First-principles data

ZrTi₂Ga₄ [I4/mmm]
functional: DFT (r2SCAN)
resistivity rise at 300 K: 0.37 % per K
resistivity at 77 K: 5.6 μΩ cm
resistivity of 8nm wire along best of three axes at 300 K: 29 μΩ cm
current weighted mean free path at 300 K: 4.1 nm
Drude lifetime at 300 K: 8.9 fs
electronic thermal conductivity by Wiedemann Franz at 300 K: 21 W/(m K)